Computed values

Compound & Symmetry & Case & Method & Remark & Principal ¹³C hyperfine value (smallest in size) [MHz] & Principal ¹³C hyperfine value (middle in size) [MHz] & Principal ¹³C hyperfine value (largest in size) [MHz] & Core-polarization part of the isotropic ¹³C hyperfine coupling [MHz] \\
\hline
4H-carborundum & - & B substitutional on C next to a B substitutional on C, 4H polytype, charge +1, spin 1/2, on the quasi-cubic site of C and the quasi-cubic site of C, about C1 symmetry, nucleus: C with 4 Si at 1.88 to 1.90 Å, 2.97 Å from the atom with the most spin & HSE06 & probably depends on the cell's size & 6.47 & 8.01 & 47.1 & -16.1 \\
C & Fd-3m & N on C's site next to a vacancy of C, charge -2, spin 1/2, about Cs symmetry, nucleus: C with 4 C at 1.53 to 1.55 Å, 2.45 Å from the atom with the most spin, mean of 2 alike, the lower in isotropic coupling's size of 2 such & HSE06 & - & 18.3 & 18.5 & 26.1 & -2.37 \\